Calculated properties

| crystal | symmetry | case | theory | remark | result |
|---|---|---|---|---|---|
| Sr2MgS2I2 | I4/mmm | - | N12 | - | average high-frequency dielectric constant 4.700; n∞ (orientational average) 2.168; optical anisotropy Δn (ne − no) 0.028 |
| tetragonal ScHfZr2 | No. 123 | neutral point defect Sc_Hf, 32-atom host supercell, chemical potentials taken from the elemental phases | MACE-MPA-0 (machine-learned potential) | - | formation energy -0.1 eV |
| triclinic CaMgP2Te5Se | No. 1 | - | DFT-LDA | - | calculated band gap 1.3 eV |
| rhombohedral InCrO2 | No. 166 | point defect Ni_Cr, substitution level 1/7 | DFT (PBEsol) | doubtful: the moment doesn't fit the electron count, so bands are partly filled on this k-mesh | density of states within about 0.4 eV of the Fermi energy 0.412 states/eV per atom; spin polarization near the Fermi level 79.37 %; cell spin magnetic moment 18.86 Bohr magnetons; maximum spin magnetic moment on a single atom 2.402 Bohr magnetons |
| Cd4S3Se | C2/m | (010) surface, 3.9 Å film | DFT-LDA | doubtful: it includes the strain energy of another functional's geometry | surface energy 0.6 J/m^2 |
| tetragonal DyIr2Si2 | No. 139 | neutral point defect V_Ir, 25-atom host supercell, chemical potentials taken from the elemental phases | MACE-MPA-0 (machine-learned potential) | - | formation energy 2.3 eV |
| Ti2CrCN2 | Immm | - | MVS | - | density of states within about 0.4 eV of the Fermi energy 0.254 states/eV per atom; spin polarization near the Fermi level -9.95 %; maximum spin magnetic moment on a single atom 2.585 Bohr magnetons |
| cubic strontium nitride fluoride (Sr2NF) | No. 227 | (0 0 1) face, film 5.3 angstroms in thickness | r2SCAN+D4 | - | CBM depth below vacuum 1.5 eV |
| monoclinic ScAg8Zn4 | No. 12 | - | WC | - | density of states within about 0.4 eV of the Fermi energy 0.442 states/eV per atom |
| tetragonal Co2PtNiAl2 | No. 99 | - | PBEsol+SOC | - | total magnetic moment per atom 0.2 μ_B/atom |
| monoclinic Ti5ZnGa2 | No. 12 | - | HSE06 hybrid DFT | - | density of states within about 0.4 eV of the Fermi energy 0.657 states/eV per atom |
| hexagonal RuRh3 | No. 194 | (0001) face, film 8.6 angstroms in thickness | r2SCAN meta-GGA | - | average nearest-neighbor distance 2.604 Å; z_max − z_min of the slab's atomic positions 6.387 Å; smallest interatomic separation 2.587 Å |
| trigonal NaIrS2 | No. 164 | - | HSE06 hybrid DFT | doubtful: it includes the strain energy of another functional's geometry | enthalpy of formation -0.9 eV/atom |
| monoclinic NiPt | No. 10 | - | DFT (PBEsol) | - | V/N 13 A^3/atom |
| rhombohedral Sc8Bi3AsTe4 | No. 166 | point defect I_Te (site 1 of 2), substitution level 1/8 | OFR2 | - | density of states within about 0.4 eV of the Fermi energy 0.551 states/eV per atom |
| MoCu3Se4 | P-43m | S substituting for Se, 1 in 16 | BEEF-vdW | - | density of states within about 0.4 eV of the Fermi energy 0.758 states/eV per atom |
| monoclinic Mn3FeBC3 | No. 6 | - | DFT-LDA | doubtful: it includes the strain energy of another functional's geometry | E_mix (ref. Mn3FeB4 and Mn3FeC4, both Pm) -20.85 meV per atom |
| trigonal MgInVCl6 | No. 149 | - | DFT (PBEsol) | - | density of states within about 0.2 eV of the Fermi energy 0.703 states/eV per atom; spin polarization near the Fermi level 100 %; G_Hill 9.44 GPa; modulus of elasticity (Hill average) 24.36 GPa; C11 47.04 GPa; C12 20.29 GPa |
| Y2Pt3ZnGa4 | C222 | Ni substituting for Pt (4-fold site), 1 in 9 | BLYP | doubtful: it includes the strain energy of another functional's geometry | substitution energy E_sub 1.0 eV |
| monoclinic Sr4Mg2In6Al7Cd | No. 5 | small pair separation | r2SCAN meta-GGA | - | closest separation of the Cd atom pair 3.234 Å |
| SrZnSb2 | I4/mmm | (100) surface, 10.9 Å film | DFT (PBEsol) | - | E_vac − EF 3.9 eV |
| orthorhombic ordered LaGa0.5Al2.5 | No. 38 | (0 1 0) face, film 6.6 angstroms in thickness | HSE06 hybrid DFT | doubtful: it includes the strain energy of another functional's geometry | surface energy 1.3 J/m^2 |
| L12 Pt3Ag | No. 221 | point defect Sn_Ag, substitution level 1/8 | r2SCAN meta-GGA | - | density of states within about 0.4 eV of the Fermi energy 0.796 states/eV per atom |
| tetragonal Al6As5Sb | No. 115 | point defect Ge_As (site 3 of 3), substitution level 1/20 | HSE06 hybrid DFT | - | calculated largest Eg near the Fermi energy 1.601 eV; calculated highest occupied to lowest unoccupied eigenvalue gap 0.000 eV |